Calculated properties

PBE run on Ag3 Cu1 I4 (space group No. 215), biaxially strained by +2.4% in the (110) plane finished: theoretical band gap = 1.03 eV
HSEsol run on Cl3 K1 Na2 (space group No. 71) finished: theoretical band gap = 6.28 eV
HSE06 run on As1 Ga2 In2 P3 (space group No. 160), biaxially strained by +3% in the (0001) plane finished: theoretical band gap = 0.82 eV
HSE06@PBE run on Al2 S1 Se1 (space group No. 187), biaxially strained by -2.4% in the (0001) plane finished: theoretical band gap = 2.15 eV